DFT results

Calculations on Zr incorporated on the In sublattice (Zr_In) in GaInZnO₄ (space group R3m) (ordered model, charge +1, no free-carrier scattering, 1e20 defects/cm³, 300 K, relaxation-time approximation) with HSE06 (partly with r²SCAN force constants) + T-matrix and Boltzmann transport (remark: the same calculation in r2SCAN missed its lab check on dopants that give free carriers; the defect's scattering is probably a little low; the change in the bonds probably reaches beyond the atoms calculated; the real, disordered material conducts heat much less well) yield a phonon mean free path (below which 50% of the heat is carried) of 160 nm.
With r2SCAN meta-GGA, we obtain for a Zn atom (bonded to 4 O and 1 H; to 5 O without the defect; 2.10 Å from the defect) at an O vacancy holding one H (charge -1; as H on metal; the missing O was bonded to 1 In and 3 Zn; nearest metals Zn at 2.2 Å, Zn at 2.2 Å, Zn at 2.2 Å, In at 2.3 Å and Zn at 2.7 Å) in non-crystalline In-Zn oxide of metal composition In:Zn = 1:1 (remark: such values missed their lab check; a learned potential made the glass; it may ionize in a larger cell; metals trap two of the electrons, and in HSE06 such forms are almost never as stable as charge +1; the sign means little, as η is near 1) a quadrupole coupling C_Q of ⁶⁷Zn of -27.9 MHz and a field-gradient asymmetry η of 0.93.
With r2SCAN meta-GGA, we obtain for an O atom (neighbours Ga at 1.80 Å (which has 4 O), Zn at 1.98 Å (4 O), In at 2.09 Å (5 O); 2.94 Å from the defect) at interstitial H (charge -1; as H on metal; nearest metals In at 2.0 Å, In at 2.0 Å, Ga at 2.6 Å, Zn at 3.2 Å and In at 3.3 Å) in a-In–Ga–Zn–O with cation ratio In:Ga:Zn = 2:3:1 (remark: not checked against measurements; a learned potential made the glass; usually not the lowest form at this charge; without the cell's charged background, about 0.2 eV higher per unit of positive charge; with the core hole its sign may differ) an initial-state O 1s binding-energy shift (relative to its element's mean in the defect-free film) of -0.30 eV and an initial-state O 1s binding-energy shift (relative to the same atom without the defect) of -0.24 eV.
With BEEF-vdW on rescaled rev-vdW-DF2 geometries, we obtain for interstitial N in the subsurface of Al/Rh-terminated RhAl(110) (the most weakly bound atom of an adsorbed layer of 5.3 N atoms/nm² (4 per cell), with the others left on the surface, most stable site up to 2.15 Å deep) (remark: the same calculation in rev-vdW-DF2 missed its lab check on pure metals; reference state: metastable, as a structure with two adatoms bonded lies lower) an energy relative to N on the surface of 1.11 eV.
With r²SCAN+rVV10, we obtain for cluster of 5 In atoms on Ag(111) (lowest heaped or upright form) a shortest In-In distance within the cluster of 3.10 Å, a shortest distance to a surface Ag atom of 2.81 Å, a net Bader charge on the cluster of 0.85 e, a net Hirshfeld spin moment on the cluster of 0.0 μB and an adhesion energy against the free cluster frozen in this shape (positive if bound) of 6.28 eV.
With harmonic transition-state theory on RPBE//rev-vdW-DF2, we obtain for the elementary step [CH₃][N]1[Si]2[N]([CH₃])[C]12[CH₃]* → cyclo[C(CH₃)N(CH₃)SiN(CH₃)]* on the Ni(111) surface (remark: an earlier saddle may be higher; further bonds break past the saddle) a log10 of the forward rate constant in s⁻¹ (200 °C) of -9.7, a log10 of the forward rate constant in s⁻¹ (300 °C) of -6.4, a log10 of the forward rate constant in s⁻¹ (400 °C) of -4.0 and a log10 of the backward rate constant in s⁻¹ (300 °C) of 9.2.
With r2SCAN meta-GGA, we obtain for Mg incorporated on the Sc sublattice (Mg_Sc) in cubic Sc₂O₃ (space group Ia3̄) (on the Sc site with 6 O neighbours at a mean 2.12 Å, net spin 1 μB at charge 0 and 0 μB at charge -1, in a metastable form at charge -1) (remark: the same atoms are lower as another defect; such energies were too low in their lab check) a vertical emission energy if radiative (electron capture at charge 0) of 3.36 eV and a vertical photoionization energy (hole release from charge 0) of 1.08 eV.
With r2SCAN meta-GGA, we obtain for an In atom (bonded to 6 O; 2.99 Å from the defect) at interstitial H (charge -1; as a hydroxyl; nearest metals Zn at 2.4 Å, In at 2.6 Å, In at 2.9 Å, In at 3.0 Å and In at 3.0 Å) in amorphous In-Zn oxide (In:Zn = 5:1) (remark: such values missed their lab check, which had only other elements; a learned potential made the glass; the structure isn't a minimum in HSE06; it may ionize in a larger cell; metals trap two of the electrons, and in HSE06 such forms are almost never as stable as charge +1; includes a lasting rearrangement of the glass) a quadrupole coupling C_Q of ¹¹⁵In of -130 MHz and a field-gradient asymmetry η of 0.30.